Calculated properties

With optB88-vdW, we obtain for ordered Sn0.5Si0.125Ge0.375 (P3m1) a formation energy from the elements of 0.06 eV per atom.

With rVV10, we obtain for ordered PdSe0.75S1.25 (P3m1) a formation energy from the elements of -0.29 eV per atom.

Calculations on RhNi4Al5 (P4/mmm) with DFT-PBEsol yield a formation energy from the elements of -0.75 eV per atom.

Calculations on CsCdAs (C2/m) with DFT (LDA) (remark: doubtful: it includes the strain energy of another functional's geometry) yield a formation energy from the elements of -0.31 eV per atom.

With DFT (LDA), we obtain for KAuS2 (P4/mbm) (remark: doubtful: it includes the strain energy of another functional's geometry) a formation energy from the elements of -0.66 eV per atom.

Calculations on TlPbTeCl (R3m) with PET-OMAD-S (machine-learned potential) yield a formation energy from the elements of -0.63 eV per atom.

Calculations on V2N (Pnnm) with DFT-PBEsol yield a formation energy from the elements of -1.11 eV per atom. In experiments on V2N (P-31m), the formation enthalpy is -264.5 kJ/mol (298 K).

With DFT-PBEsol, we obtain for In3GaPSb3 (Pm) a formation energy from the elements of -0.07 eV per atom.

Calculations on LaAuTe2 (C2/m) with DFT (LDA) yield a formation energy from the elements of -0.85 eV per atom.

With r2SCAN+D3(BJ)-ATM, we obtain for Ti2GaO (R3m) a formation energy from the elements of -1.62 eV per atom.

With DFT-PBEsol, we obtain for NaBiOTe (P4/nmm) a formation energy from the elements of -0.80 eV per atom.

Calculations on TaVN2 (P321) with SG4 yield a formation energy from the elements of -1.19 eV per atom.

With DFT-r2SCAN, we obtain for Nb2Pt3 (I4/mmm) a formation energy from the elements of -0.67 eV per atom.

Calculations on Ca2TiGeO6 (Fm-3m) with DFT-PBEsol yield a formation energy from the elements of -2.77 eV per atom.

With DFT-r2SCAN, we obtain for RbCsPb2As2 (C2/m) a formation energy from the elements of -0.44 eV per atom.

Calculations on Hf2TaIn (P4/mmm) with SCAN+rVV10 yield a formation energy from the elements of -0.18 eV per atom.

Calculations on Ca2Au2SeTeF2 (P4mm) with r2SCAN+rVV10 yield a formation energy from the elements of -2.01 eV per atom.

With SevenNet-0 (machine-learned potential), we obtain for Sc3Ru2Ni (P4/mmm) a formation energy from the elements of -0.60 eV per atom.

With MACE-MPA-0 (machine-learned potential), we obtain for Sr2Cu2Al (Immm) a formation energy from the elements of -0.16 eV per atom.

Calculations on PbGe5Si2 (Pmm2) with DFT (LDA) (remark: doubtful: it includes the strain energy of another functional's geometry) yield a formation energy from the elements of 0.12 eV per atom.

Calculations on Ag2Al2S3Se (C2) with MACE-MPA-0+D3(BJ) (machine-learned potential) yield a formation energy from the elements of -0.76 eV per atom.

Calculations on Rh3MgIn2 (P-3m1) with DFT-r2SCAN yield a formation energy from the elements of -0.60 eV per atom.

With DFT-HSE06, we obtain for Sn2PbSi (I-42d) a formation energy from the elements of 0.18 eV per atom.

With DFT (LDA), we obtain for Ta2Ir (I4/mmm) a formation energy from the elements of -0.33 eV per atom.

Calculations on H2P2ZrO6 (P-3m1) with MACE-MPA-0+D3(BJ) (machine-learned potential) yield a formation energy from the elements of -2.31 eV per atom.

Calculations on In7PAs6 (R3m) with DFT-PBEsol yield a formation energy from the elements of -0.19 eV per atom.

With PET-OMAD-S (machine-learned potential), we obtain for HfZr3Zn2In2 (I4mm) a formation energy from the elements of -0.32 eV per atom.

Calculations on Ca2MgRh2 (Immm) with DFT-HSE06 yield a formation energy from the elements of -0.49 eV per atom.

With MACE-MPA-0 (machine-learned potential), we obtain for Lu4Ti2MgZnN2 (I4/mmm) a formation energy from the elements of -0.80 eV per atom.

With PET-OMAD-S (machine-learned potential), we obtain for CaPdCu4 (F-43m) a formation energy from the elements of -0.20 eV per atom.

With rSCAN, we obtain for MgCuPd2 (P4/mmm) (remark: doubtful: it includes the strain energy of another functional's geometry) a formation energy from the elements of -0.49 eV per atom.

With DFT-HSE06, we obtain for Tl3BiTe4 (I4/mmm) a formation energy from the elements of -0.21 eV per atom.